According to r2SCAN, CePd5As (R-3, No. 148) has a net magnetic moment μ of 0.0 Bohr magnetons per atom.
At the r2SCAN level, BaPdIn2Ge (I4mm, No. 107) shows a net magnetic moment μ of 0.0 Bohr magnetons per atom.
According to r2SCAN, CeIrSi2 (Cmcm) has a G of 55 GPa and an elastic modulus of 144 GPa.
At the r2SCAN level, Mn2CoAl2B2 (Cmmm, No. 65) shows a bulk modulus B of 147 GPa.